First-principles data

1. W (Im-3m), ordered alloy with Be on 1 of 16 W sites, neutral W15Be cell of symmetry Pm-3m, in tension along [100], other stresses relaxed: r2SCAN meta-GGA length of the most stretched W–W bond at 0% tensile strain 3.136 Å, length of the most stretched W–W bond at 1% tensile strain 3.169 Å, length of the most stretched W–W bond at 2.5% tensile strain 3.220 Å, length of the most stretched W–W bond at 5% tensile strain 3.303 Å, length of the most stretched W–W bond at 7.5% tensile strain 3.388 Å, length of the most stretched W–W bond at 10% tensile strain 3.469 Å